Computed values

Q: What does RPBE at r²SCAN's lattice give for Al_i in diamond cubic silicon in Fd-3m (charge +2, Td symmetry)?
A: The Al–Si separation averaged over 4 neighbours of the defect's aluminum atom (64-site supercell, single-k-point sampling) is 2.485 Å.